Calculated properties

MgTe [Fm-3m] (at 3 GPa) was studied in LDA, where its ΔH relative to the wurtzite (B4) phase equals -108.1 meV/atom. Within BLYP+SOC, AlSb (aluminum antimonide) [No. 194] (at p = 0.5 GPa) (remark: doubtful: it includes the strain energy of another functional's geometry) is found to have a ΔH relative to the wurtzite (B4) phase of 375.0 meV/atom. Within GFN1-xTB (tight binding), zincblende Si$_{0.5}$Ge$_{0.5}$ (at p = 2 GPa) is found to have a ΔH relative to the wurtzite (B4) phase of -13.21 meV/atom. Within PET-MAD-S 1.6 (machine-learned potential), zincblende cadmium sulphide (at p = 3 GPa) is found to have a ΔH relative to the wurtzite (B4) phase of 4.27 meV/atom. GaSb (gallium antimonide) [No. 166] (at p = 2 GPa) was studied in PBEsol, where its ΔH relative to the wurtzite (B4) phase equals 66.03 meV/atom. rocksalt indium(III) nitride (at p = 3 GPa) was studied in PBEsol, where its ΔH relative to the wurtzite (B4) phase equals 110.0 meV/atom, its Voigt–Reuss–Hill shear modulus equals 111.3 GPa and its E$_{Hill}$ equals 278.2 GPa. AlN (aluminum nitride) [No. 225] (at p = 3 GPa) was studied in PW91, where its ΔH relative to the wurtzite (B4) phase equals 141.6 meV/atom.